Simulation summary

Within r2SCAN+SOC, TaNbPd12Zn2 in I4/mmm is found to have a density of states within about 0.4 eV of the Fermi level of 0.435 states/eV per atom.
Al substituting for Ga (next to 1 Fe and 10 Ga) in MnFeGa12 in Amm2 (1 in 24) was studied in GGA-PBEsol (remark: doubtful: the cells may differ in a second way, such as a distortion that only some of them made, so their differences needn't come from the stated change), where its density of states within about 0.4 eV of the Fermi level equals 0.360 states/eV per atom.
Within HISS, the (100) surface of HfZrZn4 in Immm (4.3 Å film) is found to have a density of states within about 0.2 eV of the Fermi level of 0.967 states/eV per atom.
Within r2SCAN meta-GGA, vanadium-site palladium (Pd_{V}) in pyrochlore Y₂V₂O₇ (site fraction 1/8) is found to have a density of states within about 0.4 eV of the Fermi level of 0.182 states/eV per atom, a spin polarisation near the Fermi level of 98.60 %, a net spin moment of the cell of 7 μB and a largest spin moment on one atom of 0.882 μB.